Task: estimate the r2SCAN+rVV10 result for the reaction O-H* + ZnCl2 → O-ZnCl* + HCl (first ligand exchange) on hydroxylated m-HfO2(-111) (2.3 terminal OH nm⁻², 2.3 bridging OH nm⁻²) (slab area 1.31 nm² per cell).
Answer: E_HOMO − E_vac of the slab before the reaction step -7.02 eV, pre-reaction slab LUMO (vs. vacuum) -2.18 eV and outward dipole change Δμ per cell (TS − initial surface) -0.04 e Å

Task: estimate the r²SCAN result for an O vacancy with added H and OH near the interface of nitrided SiO2 on the polar faces of 4H-SiC (0.9 Å into the amorphous SiO2 from interface 1, the Si face, (0001), of 4H-SiC against nitrided SiO2) (remark: one site in one model; a lower structure may be missing; the same calculation in HSE06 missed its lab check).
Answer: trap energy E_T − E_V for the +2/0 transition, with E_V of 4H-SiC 0.60 eV

Task: estimate the r2SCAN+rVV10 on r2SCAN geometries result for an Co atom dissolved interstitially in amorphous Na2Si2O5 (total charge +3, E_F halfway between the band edges, sample mean over cells with the metal at each cell's lowest-energy site) (remark: not checked against measurements; a learned potential made the glass).
Answer: solution energy with bulk cobalt as the reference state 3.75 eV and insertion energy relative to an isolated Co atom -1.14 eV

Q: What does HSE06 give for a Co_i center in rutile GeO2 (P42/mnm) (remark: a lower state may be missing; this method missed its lab check on levels)?
A: The emission linewidth at 300 K for electron capture by the +3 charge state is 0.79 eV.

Task: estimate the binary-encounter-Bethe (BEB) theory on G0W0 levels//ωB97X-D3(BJ) result for gaseous RhMe(CO)3 (name: tricarbonyl(methyl)rhodium) (remark: not checked against measurements).
Answer: total cross section for ionization by electron impact at 70 eV 18.6 Å², total cross section for ionization by electron impact at 100 eV 18.6 Å², total cross section for ionization by electron impact at 200 eV 15.4 Å², total cross section for ionization by electron impact at 500 eV 9.45 Å² and total cross section for ionization by electron impact at 1000 eV 5.83 Å²

Task: estimate the HISS + transition-state theory with r2SCAN prefactors result for an O vacancy holding one H in amorphous In-La oxide (In:La = 5:1) (mean over sites) (remark: a learned potential made the glass; not checked against measurements; in r2SCAN it would probably ionise first at some sites).
Answer: log10 of the hop rate (s⁻¹) for the lowest-barrier jump of metal-bound H to form a hydroxyl, charge state +1, 100 °C -5.7, log10 of the hop rate (s⁻¹) for the lowest-barrier jump of metal-bound H to form a hydroxyl, charge state +1, 250 °C -0.4 and log10 of the hop rate (s⁻¹) for the lowest-barrier jump of metal-bound H to form a hydroxyl, charge state +1, 400 °C 2.6

Task: estimate the rev-vdW-DF2 result for the band of the B-O stretch of O bonded to B and Si (one mode per cell) at the reacting site after the step O-SiMe3* + BCl3 → O-BCl2* + SiMe3Cl (earlier: SiMe3(NMe2) binds at O-H and loses NMe2 as HNMe2) on SiO2(101) (α-cristobalite, 4.9 single silanols/nm²) (supercell cross-section 1.6 nm²) (remark: not checked against measurements; the product may have lower forms).
Answer: IR band intensity per simulation cell (electric field along the surface normal) 380 km/mol

Q: What does r²SCAN give for an O atom (bonded to 2 Ga and 1 Zn; 3.43 Å from the defect) at an O vacancy (charge +2; the missing O was bonded to 1 In, 1 Ga and 2 Zn; nearest metals Ga at 1.9 Å, Zn at 2.3 Å, Zn at 2.3 Å, In at 2.8 Å and Zn at 3.4 Å) in In-Ga-Zn oxide (amorphous, 1:3:2 metal atomic ratio) (remark: such values missed their lab check; a learned potential made the glass)?
A: The nuclear quadrupole coupling constant C_Q of ¹⁷O is 4.08 MHz and the asymmetry η_Q of the quadrupole coupling tensor is 0.49.

Task: estimate the HSE06 result for an O vacancy in a stack of amorphous Ta2O5 between TiN(001) electrodes with 5.2 more O per nm² (6.8 Å from the electrode's outer plane at interface 2, in the amorphous Ta2O5, at a site bonded to 2 Ta, 8.6×10¹³ per cm²) (remark: one site in one model; includes a wider rearrangement of the stack; a lone defect's would differ; not checked against measurements).
Answer: defect formation energy, E_F set by the metal electrode, μ from the total energy of the O2 molecule 3.17 eV, scavenging energy to move this site's O into the electrode (negative if favourable), on an inner site of the electrode's N, which is pushed towards the interface or into it 3.40 eV, oxygen scavenging energy of this site, with the O filling an existing N vacancy of the electrode (negative = favorable) -1.10 eV and ΔE(O: this site → nearer interface), negative if favorable 0.43 eV

Q: What does r2SCAN+rVV10 give for Sr-doped polar orthorhombic Hf0.5Zr0.5O2 (Pca2₁) with Sr on 3.12% of cation sites and charge-compensating vacancies on 1.56% of O sites ((111)-oriented film at -2% biaxial strain, single Zr16Hf15SrO63 special quasirandom structure)?
A: The mean anion polar displacement (fluorite reference) is 0.293 angstrom.

Q: What does r2SCAN+rVV10 give for acetylacetone (enol) adsorbed on bare diamond(100), with symmetric dimers (2×1) (0.99 intact molecules per nm²) (remark: this method missed its lab check; at best metastable, as a reacted form is lower in r2SCAN+rVV10)?
A: The energy of adsorption, negative when adsorption is favorable is -5.20 eV.

Q: What does ωB97M-V/SMD//B3LYP-D4 give for In–As oxidation by H2O2(aq) in InAs modeled as the In(OH)2(H2O)-AsH2 cluster (4 additional explicit water molecules, 1 M etchant, stepwise oxidation) (remark: this method missed its lab check; the change with temperature is unreliable; B3LYP-D4 and ωB97M-V disagree, so the saddle may be misplaced; probably too high, as this functional overestimates saddles with a long O-O bond; the metal has fewer neighbors than in many solids, so may react far more easily than its film; the metal may hold too few waters; ωB97M-V's barriers on metals are below measured ones)?
A: The Δ‡G at 80 °C (greatest increase from the reactants or any preceding local minimum) is 122.6 kJ/mol and the log10 of the Eyring rate constant per bond (s⁻¹) at 80 °C and 1 M etchant is -5.3.

Q: What does HSE06 give for a Fe_i center in wurtzite GaN (P63mc) (spin-polarized, total moment 4 μB at charge state +2 and 3 μB at charge state +1) (remark: such barriers missed their lab check, and real ones can be far lower)?
A: The classical thermal barrier for electron capture from the 1D configuration-coordinate model, starting charge state +2 is 0.21 eV, the E_b (Marcus), electron capture, q = +2 is 0.21 eV and the non-radiative hole-capture barrier by Marcus theory, starting from charge state +1 is 0.50 eV.

Task: estimate the HSE06 on r2SCAN geometries result for an O atom (bonded to 2 In, 1 Ga and 1 Zn; 3.96 Å from the defect) at interstitial H (charge -1; as a hydroxyl; nearest metals Zn at 2.5 Å, In at 2.6 Å, In at 2.7 Å, In at 2.7 Å and In at 2.7 Å) in InGaZnO4 quenched into the amorphous state at 3 K ps⁻¹ (remark: such values missed their lab check; a learned potential made the glass; metals trap two of the electrons, and in HSE06 such forms are almost never as stable as charge +1; includes a lasting rearrangement of the glass).
Answer: nuclear quadrupole coupling constant C_Q of ¹⁷O 2.38 MHz

Q: What does transition-state theory on r2SCAN+rVV10 with PBEsol's prefactor give for an isolated W adatom at the A-type step (square microfacet) of Rh(111) (remark: this method missed its lab check on barriers; the adatom is metastable, as it's lower once it enters or rearranges the surface; the slab's magnetism may be an artefact; the prefactor is assumed, and may be tenfold off)?
A: The exchange rate per path for step descent at 25 °C is 1.4e+09 s⁻¹, the exchange rate per path for step descent at 100 °C is 6.4e+09 s⁻¹, the exchange rate per path for step descent at 250 °C is 3.7e+10 s⁻¹ and the exchange rate per path for step descent at 400 °C is 9.6e+10 s⁻¹.

Q: What does HSE06+D3(BJ) give for W replacing Hf near the interface of amorphous HfO2 on a single WSe2 layer (3.4 Å into the amorphous HfO2 from interface 1, at a site bonded to 6 O, Fermi level at the VBM of monolayer WSe2, against bcc W and hcp Hf) (remark: one site in one model; a hybrid's energy for a metal is a doubtful reference; not checked against measurements)?
A: The E_f (q = +2) is 4.28 eV, the E_f (q = +1) is 4.88 eV, the E_f (q = 0) is 6.14 eV, the E_f (q = -1) is 8.18 eV and the E_f (q = -2) is 10.79 eV.

Task: estimate the r²SCAN result for S diffusion along the coincidence interface of Cu(111) with Ru(0001) (matched at 13:12 surface cells, rotated by 16.1°, Ru strained by -2.7% and -2.7%) (remark: this method missed its lab check; an idealized interface).
Answer: segregation energy relative to the most stable site in bulk Cu (negative = favourable) -0.59 eV

Task: estimate the r2SCAN+rVV10 result for the etch step (*Ge)GeF3 + HF(g) + NH3(g) → *GeH + GeF4(g) + NH3(g) (HF breaking the last Ge-Ge back bond, with NH3 as the proton's relay; once the site has reacted with 2 HF) on Ge(111) surface with each topmost Ge atom bonded to one H atom (supercell cross-section 1.25 nm²) (remark: the saddle covers only a later part of the step).
Answer: dipole change Δμ per cell along the outward surface normal (TS minus starting surface) 1.02 e Å, Hirshfeld charge at the saddle point on the F atom taking part in the reaction -0.17 e and Hirshfeld charge at the saddle point on the N atom taking part in the reaction -0.12 e

Task: estimate the r2SCAN-D4//ωB97X-D3(BJ) result for the gas-phase ion-pair formation e⁻ + Ni(allyl)(hfac) → Ni(hfac)⁻ + allyl⁺ + e⁻ (hfac: hexafluoroacetylacetonato) (remark: not checked against measurements; a ground state's spin is unsure).
Answer: 0 K thermochemical limit for the reaction 9.54 eV

Q: What does transition-state theory on PBEsol with r2SCAN+rVV10's prefactor give for a lone Ag adatom at a step of Al(100) whose edge runs along a close-packed row (remark: the same calculation in r2SCAN+rVV10 missed its lab check on barriers)?
A: The k_hop,down per path (T = 25 °C) is 0.62 s⁻¹, the k_hop,down per path (T = 100 °C) is 220 s⁻¹, the k_hop,down per path (T = 250 °C) is 180000 s⁻¹ and the k_hop,down per path (T = 400 °C) is 7.3e+06 s⁻¹.

Q: What does DD-RSH-CAM give for a Rh_C center in Si2CN4 (Aea2) (remark: a charge may not be stable; the carriers may be the host's own; a further charge may be stable)?
A: The minimum stable charge state is -5 e.

Q: What does r2SCAN+rVV10 give for the band of the C-H stretch of CH3 bonded to N (the higher in wavenumber of 2 such; 4 modes per cell) at the reacting site after the step Hf(NMe2)4 → Hf(NMe2)3* + NMe2* on bare Ir(111) (1.0 nm² cell) (remark: the product may have lower forms)?
A: The ⟨d⟩ of the stretching bonds is 1.099 angstrom and the Cartesian interatomic force constant along the bond is 27.9 eV/Å².

Task: estimate the optB88-vdW//rev-vdW-DF2 result for the reaction SiC(CH3)(NCH3)2* → Me-amd* + Si* on Ni/Si-terminated NiSi(010) (axes b < a < c) (Me-amd: N,N'-dimethylacetamidinate) (remark: the same calculation in rev-vdW-DF2 missed its lab check; the surface itself rearranges; a pose that displaces a surface atom is lower).
Answer: energy barrier for the surface reaction from the adsorbed initial state 0.27 eV

Q: What does r2SCAN ΔSCF on r2SCAN+rVV10 geometries give for a C atom (in C4H12N2Sb; bonded to 3 H and N; one of 4 alike) of the adsorbed product of the step O-H* + Sb(NMe2)3 → O-Sb(NMe2)2* + HNMe2 on hydroxylated α-Al2O3(0001), with 15.3 bridging OH per nm² (coverage 0.73 per nm²) (remark: not checked against measurements; the product may have lower forms; less sure, as electrons probably drifted into a level that the hole pulls down)?
A: The core-level C 1s binding-energy shift (relative to C bonded to 3 H and N in gaseous Sb(NMe2)3) is -0.79 eV and the final-state (screening) part of the C 1s shift (relative to C bonded to 3 H and N in gaseous Sb(NMe2)3) is -0.78 eV.